Computed values

[r2SCAN+rVV10] shorted metal-ferroelectric-metal structure of Pca2_1 Hf₀.₅Zr₀.₅O₂(001) with Mo(110) as top and bottom electrodes, 8 cation planes thick, ordered alloy, bcc Mo strained to fit the film, single domain, polarization counted from cubic fluorite, with Sn in place of all the outermost cations at its top interface, polarized away from the top interface (remark: not checked against measurements; an interface reacted): normal component of the zero-field polarization for the geometry of the film's central layers, measured from centrosymmetric cubic fluorite = 44.2 μC/cm², electric flux density at the center of the film = 41.9 μC/cm², out-of-plane lattice strain in the center of the film relative to bulk under the same in-plane strain = 0.2 %
[HSE06 ΔSCF on r2SCAN+rVV10 geometries] hydroxylated bixbyite Y2O3(111), with 3.1 bridging OH per nm², surface Y atom (bonded to 5 O, and to Cl of the adsorbate; 1.5 Å below the adsorbate-free surface's top heavy atom; one of 3 alike) beside the adsorbed product of the step O-H* + TiCl4 → O-TiCl3* + HCl, coverage 0.52 per nm² (remark: its lab check passed, but had no case like this; the product may have lower forms; less sure for a transition metal in a compound): ΔEB(Y 3d5/2) relative to the substrate line = 0.40 eV
[r2SCAN+rVV10] α-quartz SiO2(10-10) with 7.6 vicinal silanols per nm², reaction O-H* + Si2Cl6 → O-Si(SiCl3)Cl2* + HCl (first ligand exchange; SiCl3 = trichlorosilyl), 1.31 nm² cell (remark: not checked against measurements): adsorption energy E_ads of the reactant (negative = exothermic) = -0.60 eV, reaction energy with reactants and products at infinite separation = -0.30 eV, energy of the separated products relative to the separated reactants for the best site identified = -0.35 eV, reaction energy ΔE from non-interacting reactants to adsorbed products, desorption not included = -0.42 eV, E_des of the gas-phase product = 0.12 eV
[r2SCAN meta-GGA] monoclinic HfO₂, La(Hf)–W(Hf) pair, global-minimum configuration found for each charge state (remark: not checked against measurements): V_rel (q = -1, EF = VBM) = 13.1 Å3, relaxation volume in charge state -1 with the Fermi level at the conduction band minimum = 12.2 Å3
[one-shot HSE06 on r2SCAN+rVV10 orbitals and geometries] a free-standing (011) film of 8 cation layers cut from polar orthorhombic (Pca21) Hf0.5Zr0.5O2, polar axis c, Hf and Zr in alternate planes, bare (remark: not checked against measurements; it may have no barrier to the lower form; only metastable; the k-mesh can miss a band edge): IP of the P+ surface = 5.42 eV, ionisation energy I of the surface with negative bound charge = 7.16 eV, electron affinity χ of the positively poled surface = 1.45 eV, χ (P⁻ surface) = 3.19 eV, theoretical electronic band gap (counting any surface states) = 3.98 eV
[r2SCAN meta-GGA] initially adsorbate-free Mo(110) slab with S added at an areal density of 14.3 nm⁻², recoil ejection of S from the surface, PKA: outermost S with 1 S–Mo bond to the surface, direction: outward normal, cell: 0.84 nm², temperature: 0 K (remark: this method missed its lab check on differences between elements' cohesive energies): energy to remove a neutral S atom to infinity without relaxation = 4.64 eV
[ωB97X-D3(BJ)] reactant-side complex (gas-phase ligand exchange, SiH₂(OCH₃)₂ + BH₃ → SiH₃OCH₃ + BH₂OCH₃), calculated as a singlet: Si–O separation for the bond that undergoes scission in the reaction = 1.69 angstrom, Mayer bond order of the Si–O bond broken in the reaction = 0.90, B–H separation for the bond that undergoes scission in the reaction = 1.22 angstrom, Mayer bond order of the B–H bond broken in the reaction = 0.92, Si-H bond distance (bond that forms during the reaction) = 2.64 angstrom, bond order (Mayer) of the Si–H bond formed on going from reactants to products = 0.05
[r2SCAN with semicore states] amorphous In-Ga-O with In:Ga = 3:1, O atom (bonded to 3 In and 1 Ga at 1.97 to 2.20 Å), quenched sample no. 5, free of defects (remark: such values missed their lab check; a learned potential made the glass): ¹⁷O quadrupolar coupling constant C_Q = 1.54 MHz
[harmonic transition-state theory on r2SCAN+rVV10//rev-vdW-DF2] the reaction RuF* → Ru* + F* on Al/Ru-terminated RuAl(110) (remark: the same calculation in rev-vdW-DF2 missed its lab check on barriers; the saddle has no imaginary mode on a rigid slab; the slab's lower magnetic state isn't used): 200 °C forward rate constant, log10(k/s⁻¹) = 8.0, 300 °C forward rate constant, log10(k/s⁻¹) = 8.8, 400 °C forward rate constant, log10(k/s⁻¹) = 9.3, log10 of the reverse rate constant in s⁻¹ at 300 °C, per site at unit coverages = 11.2
[r2SCAN+rVV10 with HSE06 band edges] rhombohedral Bi₃SbTe₆ [#166], Ptᵢ, ordered structure, atoms exchanged with the bulk elements (remark: a lower state may be missing; not checked against measurements): formation energy with the Fermi level at midgap = 0.78 eV, stable charge state q at midgap EF = 0.00 e
[r2SCAN meta-GGA] amorphous indium gallium zinc oxide with an atomic ratio of In:Ga:Zn = 1:4:1, Ga atom (bonded to 4 O; 2.56 Å from the defect) at interstitial H (charge -1; as H on metal; nearest metals In at 1.7 Å, Ga at 2.6 Å, In at 2.7 Å, Ga at 2.8 Å and Zn at 2.8 Å) (remark: such values missed their lab check; a learned potential made the glass; usually not the lowest form at this charge): ⁷¹Ga quadrupole coupling C_Q (eQV_zz/h) = -8.1 MHz, EFG tensor asymmetry = 0.16
[r2SCAN ΔSCF on r2SCAN+rVV10 geometries] bare non-crystalline Al₂O₃, Cl atom (bonded to Al of the surface) of reacted ZrCl4 (split into Cl3Zr (on Al and O) and Cl (on Al)), adsorption density 0.90 nm⁻² (remark: not checked against measurements; one small patch, and a learned potential made the glass; other products may be lower): Cl 2p3/2 binding energy shift relative to Cl bonded to Zr in gas-phase ZrCl₄ = -1.76 eV, initial-state component of the Cl 2p3/2 binding energy shift with respect to Cl bound to Zr in gaseous ZrCl₄ = -1.08 eV, final-state effect on the Cl 2p3/2 core-electron binding energy shift from Cl bonded to Zr in gaseous ZrCl₄ = -0.68 eV
[r2SCAN meta-GGA] amorphous Ga-Zn oxide (Ga:Zn = 5:1), O atom (bonded to 3 Ga; 2.64 Å from the defect) at an O vacancy holding one H (charge -1; as H on metal; the missing O was bonded to 3 Ga; nearest metals Ga at 1.6 Å, Ga at 1.7 Å, Ga at 2.2 Å, Ga at 3.2 Å and Ga at 3.3 Å) (remark: not checked against measurements; a learned potential made the glass; metals trap two of the electrons; without the cell's charged background, about 0.2 eV higher per unit of positive charge; with the core hole its sign may differ): initial-state O 1s core-level binding energy shift relative to the O average in the defect-free film = 0.46 eV, O 1s BE shift (initial state only, same atom, defective minus pristine) = -0.13 eV
[RPBE//r2SCAN+rVV10] hydroxylated hexagonal-phase La₂O₃ (0001) (OH coverage = 10.0 nm⁻²), reaction OH* + AcOH → OAc* + H2O (surface group's replacement), 1.20 nm² simulation cell (remark: not checked against measurements): ΔE_rxn from the separated reactants to the separated products, at the most favourable site found = -0.45 eV
[r2SCAN molecular dynamics] MoS₂, struck S lattice atom, 2H phase, Mo coordination 3, 150 atoms, 0 K, r2SCAN+rVV10 a and c, Miller-Bravais recoil direction [-0.18 -0.82 1 0.12], 50° from the nearest bond, impact parameter 0.8 Å relative to the Mo atom 3.9 Å ahead, one trajectory, recoil energy 24.8 eV: PKA displacement at t = 3.7 fs = 0.45 angstrom, PKA displacement at t = 5.61 fs = 0.67 angstrom, PKA displacement at t = 8.62 fs = 1.01 angstrom, PKA displacement at t = 11.87 fs = 1.34 angstrom, PKA displacement at t = 17.8 fs = 1.88 angstrom, PKA displacement at t = 26.74 fs = 2.49 angstrom
[HSE06 (partly with r2SCAN force constants) + T-matrix and Boltzmann transport] AlN, Ta(Al), q = +1, S = 1/2, no electron-phonon scattering, orientational average (remark: the same calculation in r2SCAN missed its lab check on dopants that give free carriers; the defect's scattering is probably a little low; leaves out scattering by the defect's spin or reorientation; from a small supercell, whose images affect the defect strongly; the force constants are rough): n_defect for a 10% reduction in κL at 300 K = 1.3e+18 cm⁻³, n_defect for a 50% reduction in κL at 300 K = 3.1e+19 cm⁻³